Calculated properties

Calculations on GaInCs2F6 (R-3m) with r²SCAN yield a calculated smallest valence-to-conduction band separation at the same k-point of 4.02 eV.

Calculations on MgGa2O4 (Pnma) with r²SCAN yield a calculated smallest valence-to-conduction band separation at the same k-point of 3.88 eV.